one-shot HSE06 on r²SCAN+rVV10 orbitals and geometries gives an unsupported 6-cation-layer ZrO2 (001) slab cleaved from the tetragonal P42/nmc phase (top and bottom surfaces each with 2 HF added per 26 Å², Miller indices of the 3.6 × 3.6 × 5.2 Å cell) (remark: not checked against measurements; the bare film is only metastable; it may have no barrier to the lower form; only metastable) an adsorption energy per HF relative to the bare film (negative if favorable) of -1.391 eV.
r²SCAN+rVV10 predicts that a Pca2_1 HfO2 (101) slab in vacuum (8 cation layers) (polar axis along c, 1×2 cell, OH⁻ added to the positive face and H⁺ to the negative face, 3 of each per 73 Å² cell) (remark: not checked against measurements; includes the effect of the field from its faces' net charge; the bare film is only metastable) has an energy of reaction of the pristine film with H2O, per charge pair formed on its faces (negative if exothermic) of -2.917 eV.
LDA on r²SCAN+rVV10 geometries gives a Pca2_1 Hf0.5Zr0.5O2 (101) slab in vacuum (8 cation layers) (3 NH3 adsorbed for every 37 Å² of each face, alternately stacked Hf and Zr planes, polar direction parallel to c) (remark: not checked against measurements; includes the effect of the field from its faces' net charge; the bare film is only metastable; it may have no barrier to the lower form; only metastable) an adsorption energy per NH3 relative to the bare film (negative if favorable) of -1.361 eV.